First-principles data

crystal, case, theory, remark, result
α-quartz SiO2, "Sn at the Si position adjacent to S at the O position, net spin 1 μB at charge +3 and 0 μB at charge +2, in a metastable form at charge +2", DD-r2SCAN, it has rearranged away from the named sites; one charge is never the lowest (negative U); an unsure charge correction; such values missed their lab check, emission width at 0 K (electron capture at charge +3) 0.60 eV; emission width at 0 K (hole capture at charge +2) 0.61 eV
a-GaZnO (Ga:Zn = 5:1), "Ga atom (bonded to 4 O at 1.80 to 1.90 Å), defect-free, quenched sample 6", LAK on r2SCAN geometries, "such values missed their lab check; a learned potential made the glass; the sign means little, as η is near 1", quadrupole coupling C_Q of ⁷¹Ga -11.7 MHz